DFT results

| crystal | theory | remark | result |
|---|---|---|---|
| As_Si at the a-Mo0.33Si0.67/Si contact (plane 4, site 1, 4 Si neighbours, sample 1) | DFT-r2SCAN | - | ΔV on dopant incorporation 3.47 Å^3; energy left over after taking out the dopant atom 0.0012 eV; abs(ΔV) remaining after removal of the dopant 0.053 Å^3 |
| O/Ir(111) | HSE06 (our DFT code, free layers: 2, k points: 12, layers: 7, spin orbit: False) | - | E_ad of O at 1/4 ML coverage -1.61 eV |
| O hopping along O-Si⁴⁺-O in amorphous SiO2, model A (around 49: Si-O-Si 131° and 146°) at -2.2% strain | r2SCAN (VASP, on a learned potential's structure) | - | activation barrier E_a for the diffusion jump 1.53 eV |
| oxygen on a monolayer of Al on Mg on Al(111) | HSE06 (our DFT code, free layers: 2, k points: 12, layers: 4) | a layer is far from its own lattice | E_ad of O at 1/4 ML coverage -4.30 eV; change in surface work function upon adsorption of 1/4 ML -0.01 eV |